According to r²SCAN+rVV10, HfCl4 adsorbed on a full inhibitor layer of trimethoxy(propyl)silane (bound by Si(nPr)(OMe)3 + H* → SiC5H13O2* + CH4O; 2.8 per nm²) on OH-terminated amorphous SiO2 (4.1 OH nm⁻²) (supercell area of 1.45 nm²) (remark: one patch of a glass that a learned potential made; the slab has a lower form) has a shortest Hf–O distance between the molecule and an inhibitor (Hf in the molecule, O in the inhibitor) of 2.26 angstrom, a precursor Hf height above the top non-hydrogen atom of the undisturbed layer of 0.4 angstrom and a q_Bader of the adsorbed molecule of -0.06 e. At the r²SCAN+rVV10 level, HfI4 adsorbed on a full inhibitor layer of acetylacetone (enol) (bound by Hacac + NH2* → C5H7O2* + NH3; 3.4 per nm²), less one molecule per cell, on amorphous Si3N4 with 4.3 NH2 and 4.3 NH per nm² (1.16 nm² cell) (remark: one patch of a glass that a learned potential made; the slab has a lower form) shows a shortest Hf–O distance between the molecule and an inhibitor (Hf in the molecule, O in the inhibitor) of 2.07 angstrom, a precursor Hf height above the top non-hydrogen atom of the undisturbed layer of 1.8 angstrom and a q_Bader of the adsorbed molecule of -0.05 e.